Task: estimate the r2SCAN+rVV10 result for rhombohedral Cs<sub>2</sub>Rb<sub>2</sub>CdP<sub>2</sub> (R-3m, #166).
Answer: minimum Cd–P interatomic distance 2.39 Å, minimum Cs–P interatomic distance 3.54 Å and minimum Rb–P interatomic distance 3.56 Å

Task: estimate the r2SCAN result for monoclinic Ag<sub>2</sub>AuGaF<sub>6</sub> (C2/m, #12).
Answer: stiffness coefficient c<sub>46</sub> -5.8 GPa

Task: estimate the r2SCAN result for ScPd2 (C2/m).
Answer: elastic shear modulus 51.5 GPa, modulus of elasticity 138 GPa, Poisson coefficient 0.34, mass per unit volume 8.70 g/cm3, inverse volume compressibility 142 GPa and Ranganathan–Ostoja-Starzewski anisotropy index 0.94

Task: estimate the r2SCAN result for rhombohedral AuVS<sub>2</sub> (R-3m, #166).
Answer: D(E<sub>F</sub>) with spin-orbit interaction 0.16 per eV per atom

Q: What does r2SCAN give for Ga2Al3 (R-3m)?
A: The ρ × λ (worst axis) is 5.78 ×10⁻¹⁶ Ω m².

Q: What does r2SCAN give for orthorhombic Y<sub>2</sub>WO<sub>6</sub> (P2<sub>1</sub>2<sub>1</sub>2<sub>1</sub>, #19)?
A: The band-gap shift per unit pressure is 5.1 meV/GPa, the theoretical V(dE_g/dV) is -0.76 eV, the theoretical volume deformation potential of the minimum direct band gap is -0.76 eV and the inverse volume compressibility is 148 GPa.

Task: estimate the HSE06 result for monoclinic RbCoC<sub>4</sub>O<sub>4</sub> (C2/c, #15).
Answer: theoretical direct gap E<sub>g</sub>^dir 5.12 eV and bandgap calculated with spin–orbit coupling (SOC) 5.12 eV

Q: What does HSE06 give for monoclinic Cs<sub>4</sub>V<sub>2</sub>Se<sub>7</sub> (C2/m, #12)?
A: The theoretical band gap E<sub>g</sub> is 1.45 eV.